formula & symmetry & theory & result \\
\hline
Mg-Au-Zn compound Mg2Au9Zn & P4/mmm, No. 123 & r²SCAN & average Bader volume of Mg 5.6 Å3; average Bader volume of Au 20.2 Å3; average Bader volume of Zn 11.8 Å3 \\
calcium triphosphide & C2/m, No. 12 & r²SCAN & average Bader volume of Ca 14.1 Å3; average Bader volume of P 22.7 Å3 \\
potassium samarium protactinium selenide (K2Sm2PaSe6) & C2/m, No. 12 & r2SCAN+rVV10 & average Bader volume of K 22.2 Å3; average Bader volume of Sm 18.7 Å3; average Bader volume of Pa 21.4 Å3; average Bader volume of Se 40.3 Å3 \\
barium lead gallium oxide (BaPbGa4O8) & Imm2, No. 44 & r²SCAN & average Bader volume of Ba 25.9 Å3; average Bader volume of Pb 20.8 Å3; average Bader volume of Ga 8.9 Å3; average Bader volume of O 15.7 Å3 \\
Ba2Ti3S8 & C2/m & r2SCAN+rVV10 & average Bader volume of Ba 28.2 Å3; average Bader volume of Ti 9.0 Å3; average Bader volume of S 29.6 Å3 \\
C8H16N2NiS2 & C2/c, No. 15 & r2SCAN+rVV10 & average Bader volume of N 7.9 Å3; average Bader volume of H 6.0 Å3; average Bader volume of Ni 14.3 Å3; average Bader volume of C 7.9 Å3; average Bader volume of S 28.1 Å3 \\
Sc-Ag-Zn compound ScAg5Zn2 & Amm2, No. 38 & r²SCAN & average Bader volume of Sc 11.3 Å3; average Bader volume of Ag 18.9 Å3; average Bader volume of Zn 15.5 Å3 \\
Ba2CaRhO6 & Fm-3m & r²SCAN & average Bader volume of Ba 22.8 Å3; average Bader volume of Ca 10.6 Å3; average Bader volume of Rh 9.3 Å3; average Bader volume of O 13.3 Å3 \\
BiMgFeO5 & P21/c & r2SCAN+U & average Bader volume of Bi 13.8 Å3; average Bader volume of Mg 4.8 Å3; average Bader volume of Fe 9.2 Å3; average Bader volume of O 15.9 Å3 \\
scandium titanium nitride (ScTi9N9) & P-1, No. 2 & r²SCAN & average Bader volume of Sc 8.1 Å3; average Bader volume of Ti 8.9 Å3; average Bader volume of N 11.6 Å3 \\
Sr-Ni-Ga compound SrNiGa & C2/m, No. 12 & r²SCAN & average Bader volume of Sr 20.2 Å3; average Bader volume of Ni 20.6 Å3; average Bader volume of Ga 24.1 Å3 \\
sodium palladium oxide (Na3PdO4) & P2/c, No. 13 & r²SCAN & average Bader volume of Na 7.8 Å3; average Bader volume of Pd 11.0 Å3; average Bader volume of O 14.5 Å3 \\